Computed values

PET-OMAD-S (machine-learned potential) gives Ca2Ru (space group Fm-3m) an arithmetic mean of the Voigt and Reuss shear moduli of 8.60 GPa, a Young's modulus (Voigt–Reuss–Hill average) of 24.29 GPa, a C11 of 76.84 GPa, a C12 of 30.21 GPa, a C44 of 3.74 GPa and a Poisson's ratio ν$_H$ in the Hill approximation of 0.411.
r2SCAN+D3(BJ)-ATM gives ordered Mg$_{0.25}$Cd$_{0.75}$S (space group P$\bar{4}$3m) a one-third of the trace of the high-frequency dielectric tensor of 4.946, a n$_{avg}$ (long-wavelength limit, mean over directions) of 2.224 and a linear birefringence (e-ray index minus o-ray index) of 0.000.